| Formula | Symmetry | Case | Method | Remark | Result |
|---|---|---|---|---|---|
| rhombohedral SnAg<sub>3</sub>Y<sub>3</sub>Se<sub>8</sub> | R-3m, No. 166 | Cd substituting for Ag, site fraction 1/6 | GAM | doubtful: it includes the strain energy of another functional's geometry | substitution energy -0.54 eV |
| cubic Zn<sub>4</sub>PdSc | F-43m, No. 216 | neutral vacant Pd site, periodic cell with 24 atoms | r²SCAN | - | mean outward shift of the defect site's first shell of neighbours -0.028 Å; largest shift of a host atom 0.113 Å |
| tetragonal Zn<sub>4</sub>Cu<sub>4</sub>Hf | I4/mmm, No. 139 | - | HSE | doubtful: it includes the strain energy of another functional's geometry | energy of formation -0.05 eV/atom |
| Hf4Ti3C2N5 | R3m | Bi substituting for Hf (site 2 of 4), 8.33% Bi | GGA-PBEsol | - | density of states within about 0.4 eV of the Fermi level 0.293 states/eV per atom |
| NiRb<sub>2</sub>Sb<sub>2</sub> | - | (100)-oriented slab, thickness t ≈ 7 Å (ordered-cell indices) | HSE12 | - | electron affinity 1.63 eV |
| MoRuAl4 | Cmmm | (010) surface, 8.5 Å film | vdW-DF-cx | doubtful: it includes the strain energy of another functional's geometry | surface energy 1.33 J/m2 |
| tetragonal ZnAg<sub>2</sub>Ni<sub>10</sub>Sb<sub>3</sub> | P4mm, No. 99 | middle impurity pair | GGA-PBEsol | - | density of states within about 0.4 eV of the Fermi level 0.646 states/eV per atom; interaction energy of the pair (negative for attraction) -0.984 eV |
| orthorhombic MnNbTaB<sub>4</sub> | Imm2, No. 44 | - | GGA-PBEsol | - | volume 9.5 Å³/atom |
| orthorhombic AgAu<sub>2</sub>Sr<sub>5</sub> | Fmmm, No. 69 | Cu substituting for Au (site 2 of 2), site fraction 1/8 | optB88-vdW | - | density of states within about 0.4 eV of the Fermi level 0.618 states/eV per atom |
| orthorhombic ZnO(010) surface | Pbca, No. 61 | thickness t = 9.6 Å | GGA-PBEsol | - | surface energy 0.83 J/m2 |
| MnRu5Al4 | P4/mmm | (110) surface, 6.3 Å film | GGA-PBEsol | - | mean distance to the nearest neighbour 2.524 Å; distance between the film's outermost nuclei 4.314 Å; shortest distance between two atoms 2.459 Å |
| rhombohedral TlLiNa<sub>2</sub>Cl<sub>6</sub> | R3, No. 146 | neutral vacant Na site (site 1 of 2), periodic cell with 40 atoms | r²SCAN | - | net spin moment of the cell 1 μB |
| Cd3Zn5S5Se3 | Cm | neutral Zn vacancy (site 4 of 5), 32-atom cell, from the pure elements | r²SCAN | - | defect formation energy 4.34 eV |
| orthorhombic RhMo<sub>3</sub>Nb<sub>4</sub> | Pmmm, No. 47 | W substituting for Nb (next to 4 Mo and 4 Rh), site fraction 1/16 | HSE | - | density of states within about 0.4 eV of the Fermi level 0.480 states/eV per atom |
| ZrHf2SeS5 | Cm | - | rev-vdW-DF2 | - | volume 22.6 Å³/atom |
| Sc2TiO5 | Cmcm | - | r²SCAN | - | energy of formation -3.67 eV/atom |
| tetragonal PtRhMo(110) surface | I4mm, No. 107 | thickness t = 9.7 Å | DFT-LDA | - | calculated band gap 0.00 eV |
| monoclinic ordered CoSi<sub>0.25</sub>Ge<sub>0.75</sub> | Cm, No. 8 | - | PET-OMat-S (machine-learned potential) | - | bulk modulus 158 GPa |
| rhombohedral MoWSi<sub>3</sub>C<sub>5</sub> | R3m, No. 160 | Ge substituting for C (next to 1 Mo and 3 Si), site fraction 1/20 | GGA-PBEsol | - | substitution energy 2.46 eV |
| monoclinic CuNi<sub>8</sub>Co<sub>4</sub>(100) surface | C2/m, No. 12 | thickness t = 7.7 Å | GGA-PBEsol | - | density of states within about 0.2 eV of the Fermi level 1.318 states/eV per atom; spin polarisation near the Fermi level -74.20 %; largest spin moment on one atom 1.966 μB |
| Bi2Pd | Fm-3m | neutral Pd-on-Bi antisite, 24-atom cell, Pd-rich | GGA-PBEsol | - | defect formation energy 0.69 eV |
| HP2-SiS2 | P21/c | W substituting for Si (site 1 of 3), 1 in 12 | HSE | - | calculated widest gap near the Fermi level 1.924 eV; calculated gap between filled and empty levels 1.924 eV; net spin moment of the cell 2 μB |
| monoclinic In<sub>2</sub>CuSe<sub>3</sub>Cl(010) surface | Cm, No. 8 | thickness t = 6.1 Å | r²SCAN | - | mean distance to the nearest neighbour 2.467 Å; distance between the film's outermost nuclei 5.038 Å; shortest distance between two atoms 2.365 Å |
| orthorhombic SnAuPd<sub>4</sub>Cu<sub>2</sub> | Amm2, No. 38 | - | mBEEF | doubtful: it includes the strain energy of another functional's geometry | energy of formation -0.32 eV/atom |